DFT results

* near-interface Mg_Ga in an a-Al2O3/a-InGa3Zn2O8 stack, 0.3 Å into the amorphous InGa3Zn2O8 from interface 1, at a site bonded to 4 O: HISS (remark: one site in one model; shallow levels aren't counted) stable charge state at the VBM of amorphous InGa3Zn2O8 0.00 e, q(EF = E_CBM), a-InGa3Zn2O8 -1 e